Calculated properties

[r2SCAN meta-GGA] Li6CaBr8 (Fm-3m): energy separation between the two highest valence bands = 0.00 eV
[r2SCAN meta-GGA] K2TeF6 (#136): energy separation between the two highest valence bands = 0.00 eV
[r2SCAN meta-GGA] ZnBe3Te4 (P-43m): energy separation between the two highest valence bands = 0.00 eV
[r2SCAN+rVV10] C12H14ClN5O4 (#2): energy separation between the two highest valence bands = 0.16 eV